At the rev-vdW-DF2 level, BH3* → BH2* + H* on Ru(10-15) with 2.4 Me-amd per nm² (1.69 nm² cell, Me-amd: N,N'-dimethylacetamidinate) shows a r(B···H) of the scissile bond in the transition structure of 1.91 Å, a modulus of the imaginary harmonic frequency of the transition structure on a rigid slab of 347 cm^-1, a q_Bader(ads) at the TS of -0.39 e and a change in forward activation energy on including zero-point energy of -0.08 eV.